* low-cristobalite SiO$_{2}$ (101) facet terminated by single silanols at 4.9/nm², N atom (in C9H27N3Sn; bonded to 2 C and Sn) of reacted Sn(iPr)(NMe2)3 (turned into C9H27N3Sn (with H2 from the slab, on O)), surface concentration Γ = 0.61 nm⁻²: HSE06 ΔSCF on r2SCAN+rVV10 geometries (remark: not checked against measurements; other products may be lower) core-level N 1s binding-energy shift (relative to N bonded to 2 C and Sn in gaseous Sn(iPr)(NMe2)3) 0.84 eV